Simulation summary

EV93 predicts that Zn3Al2S5Se [#146] (-1.5% (0001) biaxial strain) has a mean electronic relative permittivity of 5.074, a long-wavelength refractive index (mean over directions) of 2.252 and a birefringence (extraordinary less ordinary index) of 0.032.